Simulation summary

* magnesite (magnesium carbonate), H substitutional on O, 1 out of 18: vdW-DF-cx total magnetization of the cell 1 Bohr magnetons, largest local magnetic moment (spin contribution) 0.485 Bohr magnetons
* GeSi2N4 in Imma, #74, In substitutional on Ge, 1 out of 4: DFT (PBE) (remark: doubtful) total magnetization of the cell 0.105 Bohr magnetons, largest local magnetic moment (spin contribution) 0.016 Bohr magnetons
* scandium cadmium indium oxide ScCdInO4 in R3m, #160, neutral vacancy on the Cd sublattice, supercell of 28 atoms: vdW-DF-C09 total magnetization of the cell 2 Bohr magnetons, largest local magnetic moment (spin contribution) 0.439 Bohr magnetons
* lithium arsenide in Fm-3m, #225, neutral vacancy on the Li sublattice (next to 8 Li), supercell of 64 atoms: DFT (PBE) (remark: doubtful) total magnetization of the cell 0.207 Bohr magnetons, largest local magnetic moment (spin contribution) 0.006 Bohr magnetons
* Na6MgO4 in P63mc, N substituting for O (6-fold site), 1 in 16: DFT (PBE) total magnetization of the cell 1 Bohr magnetons, largest local magnetic moment (spin contribution) 0.619 Bohr magnetons
* Ruddlesden-Popper Sr2MnO4, neutral O self-interstitial, supercell of 28 atoms: DFT (PBEsol) total magnetization of the cell 0.000 Bohr magnetons, largest local magnetic moment (spin contribution) 2.241 Bohr magnetons
* Bi2Sb2SeSTe4, Sn substitutional on Sb (site 2 of 2) in a sheet, 1 out of 4: DFT (PBEsol) (remark: doubtful) total magnetization of the cell 0.000 Bohr magnetons, largest local magnetic moment (spin contribution) 0.000 Bohr magnetons
* gallium aluminum phosphide Ga5AlP6 in P3m1, #156, neutral vacancy on the P sublattice (site 5 of 6), supercell of 48 atoms: DFT (PBEsol) (remark: doubtful: the moment doesn't fit the electron count, so bands are partly filled on this k-mesh) total magnetization of the cell 0.520 Bohr magnetons, largest local magnetic moment (spin contribution) 0.042 Bohr magnetons
* Pb3BrI5 in P3m1, #156, Te substitutional on I (site 1 of 5), 1 out of 20: revTPSS total magnetization of the cell 1 Bohr magnetons, largest local magnetic moment (spin contribution) 0.265 Bohr magnetons
* KNiP3O9 in R3, #146, neutral vacancy on the O sublattice (site 3 of 3), supercell of 28 atoms: DFT (PBE) total magnetization of the cell 4 Bohr magnetons, largest local magnetic moment (spin contribution) 1.652 Bohr magnetons
* GaAl4As3Sb2 in Cm, #8, Sn substitutional on Sb (site 1 of 2), 1 out of 6: r2SCAN meta-GGA (remark: doubtful: the moment doesn't fit the electron count, so bands are partly filled on this k-mesh) total magnetization of the cell 0.566 Bohr magnetons, largest local magnetic moment (spin contribution) 0.079 Bohr magnetons
* WCrGe2Si2 in Amm2, Ni substituting for Si (next to 3 Cr, 5 Ge and 2 W), 1 in 12: DFT (PBE) (remark: doubtful) total magnetization of the cell 1.143 Bohr magnetons
* Ga3AlP3As in R3m, #160, neutral vacancy on the Al sublattice, supercell of 32 atoms: TPSS (remark: doubtful: the moment doesn't fit the electron count, so bands are partly filled on this k-mesh) total magnetization of the cell 1.518 Bohr magnetons, largest local magnetic moment (spin contribution) 0.207 Bohr magnetons
* Zr3TiS5Se3 in P3m1, #156, Cl substitutional on S (site 5 of 5), x_Cl = 6.67%: HSE06 hybrid DFT (remark: doubtful) total magnetization of the cell 1 Bohr magnetons, largest local magnetic moment (spin contribution) 0.326 Bohr magnetons
* Ba2OI2 in Ibam, #72, neutral vacancy on the O sublattice, supercell of 30 atoms: DFT-LDA (remark: doubtful: the moment doesn't fit the electron count, so bands are partly filled on this k-mesh) total magnetization of the cell 0.957 Bohr magnetons, largest local magnetic moment (spin contribution) 0.023 Bohr magnetons
* gallium(II) sulfide, Pb substitutional on Ga in a sheet, 1 out of 18: PBE+D3(BJ) (remark: doubtful: the moment doesn't fit the electron count, so bands are partly filled on this k-mesh) total magnetization of the cell 0.513 Bohr magnetons, largest local magnetic moment (spin contribution) 0.072 Bohr magnetons
* CsSb2S4 in P-1, #2, neutral vacancy on the Cs sublattice, supercell of 28 atoms: DFT (PBE) total magnetization of the cell 0.999 Bohr magnetons, largest local magnetic moment (spin contribution) 0.271 Bohr magnetons
* indium scandium zinc oxide InScZnO4 in R3m, #160, neutral vacancy on the Zn sublattice, supercell of 28 atoms: DFT (PBEsol) (remark: doubtful) total magnetization of the cell 2 Bohr magnetons
* cubic perovskite calcium zirconate, Nb substitutional on Zr, x_Nb = 25%: r2SCAN meta-GGA (remark: doubtful: the moment doesn't fit the electron count, so bands are partly filled on this k-mesh) total magnetization of the cell 0.718 Bohr magnetons, largest local magnetic moment (spin contribution) 0.356 Bohr magnetons
* Zr4S2Se3Te3 in P3m1, #156, neutral vacancy on the Se sublattice (site 3 of 3), supercell of 48 atoms: r²SCAN+rVV10 (remark: doubtful) total magnetization of the cell 0.188 Bohr magnetons, largest local magnetic moment (spin contribution) 0.011 Bohr magnetons
* Hf2ZrS3Se3 in P3m1, #156, Br substitutional on S (site 3 of 3), 1 out of 12: DFT-LDA (remark: doubtful) total magnetization of the cell 0.196 Bohr magnetons, largest local magnetic moment (spin contribution) 0.035 Bohr magnetons
* Cd4Hg2S3Se3 in P3m1, #156, Ga substitutional on Hg (next to 4 S), x_Ga = 16.7%: DFT (PBEsol) (remark: doubtful: the moment doesn't fit the electron count, so bands are partly filled on this k-mesh) total magnetization of the cell 0.534 Bohr magnetons, largest local magnetic moment (spin contribution) 0.052 Bohr magnetons
* scandium gallium aluminum oxide ScGaAl2O6 in R3, #146, neutral vacancy on the Al sublattice (site 1 of 2), supercell of 40 atoms: DFT (PBEsol) total magnetization of the cell 3 Bohr magnetons, largest local magnetic moment (spin contribution) 0.462 Bohr magnetons
* ordered Ga0.25Al0.75N in Cm, #8, Cd substitutional on Ga (site 1 of 2), 1 out of 4: r2SCAN meta-GGA total magnetization of the cell 0.999 Bohr magnetons, largest local magnetic moment (spin contribution) 0.235 Bohr magnetons